Simulation summary

* Pd₆TeS₅ (space group R32, rhombohedral): HSE06 formation energy from the elements -0.2 eV per atom
* Sc-Ti-In compound ScTi₃In₃ (space group P6₃/m, hexagonal): HSE06 (remark: doubtful: it includes the strain energy of another functional's geometry) formation energy from the elements -0.2 eV per atom